W2Mo3 (space group Fmmm) by HSE06 → density of states within about 0.4 eV of the Fermi energy 0.407 states/eV per atom
orthorhombic Cu₆SnTeSe₄S₄ (space group Imm2, orthorhombic) by LDA → density of states within about 0.4 eV of the Fermi energy 0.327 states/eV per atom
trigonal LaSc₂Al₃N₆ (space group P3m1, trigonal) by TASK → density of states within about 0.4 eV of the Fermi energy 0.111 states/eV per atom
Nb4SiGe3Se4 (space group I-42m) by r²SCAN → density of states within about 0.4 eV of the Fermi energy 0.422 states/eV per atom
orthorhombic ordered NbAs₀.₁₂₅P₀.₈₇₅ (space group Cmm2, orthorhombic), under biaxial strain of +1.6% in the (010) plane by r²SCAN → density of states within about 0.4 eV of the Fermi energy 0.241 states/eV per atom, strain energy 7.936 meV per atom, mean in-plane stress (negative in compression) 4.802 GPa
orthorhombic ordered HfSi₀.₅Ge₀.₅ (space group Pmn2₁, orthorhombic) by SCAN → density of states within about 0.4 eV of the Fermi energy 0.256 states/eV per atom
hexagonal niobium monoselenide (space group P6̄m2, hexagonal) by HSE06 → density of states within about 0.4 eV of the Fermi energy 0.551 states/eV per atom, maximum zone-centre phonon frequency ω_max of the modelled cell 279.2 cm^-1
Ga6AlP3Bi4 (space group R3m) by r²SCAN → density of states within about 0.4 eV of the Fermi energy 0.084 states/eV per atom
orthorhombic Hf₃NbPd₈ (space group Immm, orthorhombic) by PBEsol → density of states within about 0.4 eV of the Fermi energy 0.528 states/eV per atom
tetragonal TaRu₃AlZn (space group I4/mmm, tetragonal) by PBEsol → density of states within about 0.4 eV of the Fermi energy 0.638 states/eV per atom, isotropic shear modulus μ (Hill approximation) 108.6 GPa, Young's modulus E in the Hill approximation 281.9 GPa, maximum zone-centre phonon frequency ω_max of the modelled cell 323.8 cm^-1, Poisson's ratio νH in the Hill approximation 0.298, longitudinal acoustic velocity (polycrystalline average) 5.761 km s⁻¹
tetragonal La₄Pd₃O₈ (space group I4/mmm, tetragonal) by PBEsol → density of states within about 0.4 eV of the Fermi energy 0.152 states/eV per atom, isotropic shear modulus μ (Hill approximation) 37.57 GPa, Young's modulus E in the Hill approximation 103.7 GPa, elastic constant C11 321.9 GPa, elastic constant C12 138.0 GPa, elastic constant C13 61.31 GPa
monoclinic ordered InAs₀.₅Sb₀.₅ (space group C2/m, monoclinic) by HSE06 → density of states within about 0.4 eV of the Fermi energy 0.412 states/eV per atom
B2 PdCu (space group Pm3̄m, cubic) by HSE06 → density of states within about 0.4 eV of the Fermi energy 0.381 states/eV per atom
CaY2Pt2Au (space group I4mm) by r²SCAN → density of states within about 0.4 eV of the Fermi energy 0.530 states/eV per atom
monoclinic La₃Bi₆Sb₂As (space group C2/m, monoclinic) by SOGGA11 (remark: doubtful: the cell isn't fully relaxed) → density of states within about 0.4 eV of the Fermi energy 0.525 states/eV per atom, ΔE_mix vs. P4/mmm LaBi₂Sb and P4/mmm LaBi₂As -16.52 meV per atom
HfTaSi (space group P4/nmm) by rev-vdW-DF2 → density of states within about 0.4 eV of the Fermi energy 0.429 states/eV per atom
monoclinic Au₃Co₂NiO₆ (space group C2/m, monoclinic) by r2SCAN+rVV10 (remark: not the ground state) → density of states within about 0.4 eV of the Fermi energy 0.350 states/eV per atom, spin polarization ratio near the Fermi energy 34.61 %, maximum site-projected spin moment 1.413 μB
hexagonal LaAg₃Al₂ (space group P6/mmm, hexagonal) by PBEsol → density of states within about 0.4 eV of the Fermi energy 0.569 states/eV per atom
monoclinic niobium tetrafluoride (space group P2₁/c, monoclinic), lattice parameters set to VF₄ values by r2SCAN+rVV10 → density of states within about 0.4 eV of the Fermi energy 0.484 states/eV per atom, maximum zone-centre phonon frequency ω_max of the modelled cell 672.1 cm^-1
orthorhombic V₉Ti₂Re (space group Cmmm, orthorhombic) by rMS-RPBEl → density of states within about 0.4 eV of the Fermi energy 1.451 states/eV per atom
monoclinic ZrVO₄ (space group Pc, monoclinic) by LDA → density of states within about 0.4 eV of the Fermi energy 0.385 states/eV per atom, spin polarization ratio near the Fermi energy 93.06 %, maximum site-projected spin moment 0.955 μB
hexagonal Ta₂PtAl₃ (space group P6₃/mmc, hexagonal), lattice parameters set to Ta₂NiAl₃ values by HSEsol+SOC → density of states within about 0.4 eV of the Fermi energy 0.272 states/eV per atom
tetragonal LaNiGe₃ (space group I4mm, tetragonal) by LAK (remark: doubtful) → density of states within about 0.4 eV of the Fermi energy 0.243 states/eV per atom
orthorhombic Nb₅Ge (space group Cmmm, orthorhombic) by BLYP → density of states within about 0.4 eV of the Fermi energy 0.879 states/eV per atom